- CaAuAl [P4/nmm, No. 129]: PET-OMAD-S (machine-learned potential) volume 22 Å³/atom